Calculated properties

Sc4Te3Se in Pm-3m, Imma site ordering, fraction of unlike pairs = 50%
functional: GGA-PBEsol
remark: doubtful: two programs disagree under PBEsol
configurational energy (Cmmm ordering taken as zero): 47.16 meV atom⁻¹

Sc4CSeS2 in P-1
functional: BEEF-vdW
remark: doubtful: it includes the strain energy of another functional's geometry
configurational energy (Cmmm ordering taken as zero): 29.92 meV atom⁻¹

YTaBi2O8 in Imm2
functional: SevenNet-0 (machine-learned potential)
remark: doubtful: the cells may differ in a second way, such as a distortion that only some of them made, so their differences needn't come from the stated change
configurational energy (Cmmm ordering taken as zero): -12.48 meV atom⁻¹

Ca2SiTe4 in Imma, Imma order with 62% unlike pairs
functional: LDA
remark: doubtful: it includes the strain energy of another functional's geometry
configurational energy (Cmmm ordering taken as zero): 140.0 meV atom⁻¹

Pb4SSeTe2 in Imma, Imma site ordering, fraction of unlike pairs = 62%
functional: N12-SX
remark: doubtful: it includes the strain energy of another functional's geometry
configurational energy (Cmmm ordering taken as zero): -9.658 meV atom⁻¹

Y4BSeS2 in P2/m
functional: HSE
remark: doubtful: it includes the strain energy of another functional's geometry
configurational energy (Cmmm ordering taken as zero): 44.54 meV atom⁻¹

Y4AsP2Sb in Imma, Imma site ordering, fraction of unlike pairs = 46%
functional: MACE-MPA-0 (machine-learned potential)
configurational energy (Cmmm ordering taken as zero): -25.66 meV atom⁻¹

Ga2SbAs in Pmn21
functional: LDA
remark: doubtful: it includes the strain energy of another functional's geometry
configurational energy (Cmmm ordering taken as zero): 12.80 meV atom⁻¹